Simulation summary

clean Ru(0001) surface, tricarbonyl(trimethylenemethane)ruthenium adsorbed on a full inhibitor layer of phenol (bound by phenol → C6H5O* + ½ H2; 2.5 per nm²), less one molecule per cell,, lateral cell area: 1.57 nm² / r²SCAN+rVV10 / minimum C(molecule)–Ru(surface) distance 1.95 angstrom / Δz of the precursor's Ru from the undisturbed layer's top heavy atom, positive above it 0.1 angstrom / total Bader charge of the adsorbed molecule -1.42 e